DFT results

With ωB97X-D3(BJ), we obtain for the gas-phase ligand exchange Sc(Me-amd)Cp2 + AlH3 → ScHCp2 + AlH2(Me-amd) (Me-amd: N,N'-dimethylacetamidinate) a Sc–H internuclear separation for the new bond in the first-listed product of 1.82 angstrom, a Sc–H Mayer bond order in the first product (new bond) of 0.96, a Hirshfeld charge q(Sc) in the first product of 0.40 e, an interatomic distance R(Al-N) of the newly created bond in the second product of 1.93 angstrom, a Mayer bond order of the new Al-N bond in the second product of 1.31 and a Hirshfeld charge on Al in the second product of 0.39 e.